| Crystal | Space group | System | Method | Result |
|---|---|---|---|---|
| YTa3O9 | P1 | - | r2SCAN shifted to the HSE06 gap | refractive index at 589 nm for light polarized at 32° to b 2.11; 589 nm refractive index along an indicatrix axis inclined at 22° to a 2.12; refractive index (589 nm, 38° from c) 2.13 |
| Au5La5Pd2 | C2/m, monoclinic | - | DFT (r2SCAN) | electric field gradient V_zz at Pd -13.7 ×10²¹ V/m²; (V_xx − V_yy)/V_zz at the Pd site 0.79; magnitude of the Pd quadrupole coupling constant 219 MHz; highest pure quadrupole resonance frequency of palladium 59.9 MHz |
| Fr2NaBiBr6 | Fm-3m | - | hybrid DFT (HSE06) | calculated direct band gap 4.09 eV; calculated electronic band gap E_g with SOC included 3.10 eV; calculated smallest same-k valence-to-conduction gap with SOC 3.39 eV |
| BaSrIn2 | Fm-3m | - | DFT (r2SCAN) | interband contribution to ε_2 at 3 eV 4.4; interband contribution to ε_2 at 5 eV 4.2 |
| NaInBr4 | P212121 | - | r2SCAN+rVV10 | ⟨q_Bader⟩(Na) 0.89 e; ⟨q_Bader⟩(In) 1.46 e; ⟨q_Bader⟩(Br) -0.59 e |
| BiO4Pu | I41/amd, tetragonal | - | r2SCAN+U | magnetisation μ_0M 0.46 T; spin polarization ratio at the Fermi level 35 % |
| Cs2LiAlCl6 | P-3m1 | - | r2SCAN with spin–orbit coupling | valence-band spin splitting 0.00 meV; valence-band linear Rashba/Dresselhaus spin-splitting coefficient 0.00 eV Å; conduction-band spin splitting 0.00 meV; conduction-band spin-splitting coefficient α 0.00 eV Å |
| diyttrium carbide | P-3m1, trigonal | - | r2SCAN+rVV10 | σ_abs/V for a small spherical nanoparticle in water at λ = 400–700 nm 19 μm²/μm³; σ_abs/V for a small spherical nanoparticle in water at λ = 700–1350 nm 9.6 μm²/μm³ |
| YNbSi | P4/nmm | - | DFT (r2SCAN) | average volume per atom 21 A^3/atom |
| CuF6Pb | P-1, triclinic | - | r2SCAN+U | shortest Cu–F distance 1.93 Å; shortest Pb–F distance 2.03 Å |
| KSrB12 | Fm-3m | - | DFT (r2SCAN) | nearest-neighbour B–B distance 1.69 Å; shortest K–B distance 3.08 Å; shortest Sr–B distance 3.08 Å |
| Br4Rb2Sn | Cmmm, orthorhombic | Mössbauer signal from 119Sn nuclei | r2SCAN+rVV10 | Sn isomer shift δ (vs. CaSnO3 or SnO2) 4.25 mm/s; Sn Mössbauer ΔE_Q -0.25 mm/s; electric field gradient V_zz at Sn 2.73 ×10²¹ V/m²; (V_xx − V_yy)/V_zz at the Sn site 0.88 |
| CoRh2Te2 | Ibam, orthorhombic | - | DFT (r2SCAN) | ⟨q_Bader⟩(Co) 0.11 e; ⟨q_Bader⟩(Rh) -0.21 e; ⟨q_Bader⟩(Te) 0.15 e |
| Al6GaZn | P4/mmm, tetragonal | - | DFT (r2SCAN) | ρλ product along the least favorable axis 6.53 ×10⁻¹⁶ Ω m² |
| KLiO | Cmce | - | DFT (r2SCAN) | electric field gradient V_zz at K 0.84 ×10²¹ V/m²; (V_xx − V_yy)/V_zz at the K site 0.52; magnitude of the K quadrupole coupling constant 1.22 MHz; highest pure quadrupole resonance frequency of potassium 0.636 MHz; electric field gradient V_zz at Li 0.63 ×10²¹ V/m²; (V_xx − V_yy)/V_zz at the Li site 0.30 |
| Al3InSc4 | Pmma, orthorhombic | - | DFT (r2SCAN) | density of states at the Fermi level 0.45 per eV per atom |
| As2BaCaPd2 | P-3m1, trigonal | - | DFT (r2SCAN) | heat of formation -1.1 eV/atom |
| GeHfSe | P4/nmm, tetragonal | - | DFT (r2SCAN) | spectral position of the reflectivity minimum 630 nm; reflectance at the dip 39 % |
| Rb2S | Pnma | - | r2SCAN+rVV10 | K_0 19 GPa |
| Ga4RhZn | I4/mcm, tetragonal | - | DFT (r2SCAN) | heat of formation -0.3 eV/atom |
| MnSiY | P4/nmm, tetragonal | - | DFT (r2SCAN) | avg. Im ε_inter for λ from 800 to 2500 nm 23 |
| Y2Ag3Zn | Fmmm | - | DFT (r2SCAN) | reflectance (λ = 450 nm) 46 %; reflectance (λ = 550 nm) 71 %; reflectance (λ = 633 nm) 76 %; reflectance (λ = 650 nm) 76 % |
| Ce2HfK2S6 | C2/m, monoclinic | - | r2SCAN+rVV10 | conduction-band effective mass along b 0.96 m_0; conduction-band effective mass at 9° from [101] 1.2 m_0; conduction-band effective mass at 3° from [10−1] 2.5 m_0 |
| Cl6KRb2Tl3 | C2/m, monoclinic | - | r2SCAN+rVV10 | electric field gradient V_zz at Rb -0.56 ×10²¹ V/m²; (V_xx − V_yy)/V_zz at the Rb site 0.26; magnitude of the Rb quadrupole coupling constant 1.82 MHz; highest pure quadrupole resonance frequency of rubidium 0.920 MHz; electric field gradient V_zz at K -0.50 ×10²¹ V/m²; (V_xx − V_yy)/V_zz at the K site 0.54 |